Computed values

With HSEsol, we obtain for a (110) thin film of Pd3Te (approximately 14 Å thick) a work function of 4.75 eV.
Calculations on the (110) surface of CaLaCuGa (space group F-43m) (7.7 Å film) with r²SCAN yield a work function of 3.24 eV.
With PBEsol, we obtain for a (110) slab of ordered Ta0.625Nb0.375 (space group No. 123) (film 4.6 angstroms in thickness) a work function of 4.61 eV.
With MVS, we obtain for a (100) slab of Co5Ta4 (space group No. 139) (film 4.0 angstroms in thickness) (remark: doubtful) a work function of 3.67 eV.